First-principles data

When H₂KNaSSe (space group Pm) is calculated with DFT-r2SCAN (remark: doubtful: the cell and its end members may not have kept one structure), the ΔE_mix vs. Pm KNaH₂S₂ and Pm KNaH₂Se₂ is 3.384 meV/atom.